- orthorhombic TmPdAl (space group Pnma): r²SCAN electrons per atom (filled shells, Tm 5d) 2.0, band centre from the Fermi level (filled shells, Tm 5d) -2.65 eV, electrons per atom (filled shells, Pd 4d) 9.2, band centre from the Fermi level (filled shells, Pd 4d) -4.03 eV, electrons per atom (filled shells, Al 3p) 2.3, band centre from the Fermi level (filled shells, Al 3p) -2.88 eV